Computed values

At the revTPSS level, Mn2Co3Pt3 (P-4m2) shows an electronic density of states near the Fermi level (within about 0.2 eV) of 1.210 states/eV per atom, a spin polarization around the Fermi energy of -21.66 % and a highest spin moment of any atom of 3.562 Bohr magnetons. At the GGA-PBE level, ordered Mg0.5Zn0.5Se (R3m) shows a bulk modulus of 50 GPa. According to GLLB-SC, TaVO5 (Pnma) has a theoretical smallest direct gap of 3.877 eV. According to PBE+U, Ag2FeSi2O6 (Fdd2) has an a-axis lattice constant of 7.992 Å, a b-axis length of 21.84 Å and a c-axis length of 7.197 Å.